Within r2SCAN+rVV10, the reaction SiH4(g) → SiH3* + H* (dissociative adsorption) at two neighbouring top atoms (bare Si and bare Si) on otherwise H-covered Si(111) (1.15 nm² cell) is found to have a Si–Si distance for the bond formed in the reaction, in the product of 2.34 Å and a length of the newly formed H-Si bond in the product of 1.50 Å.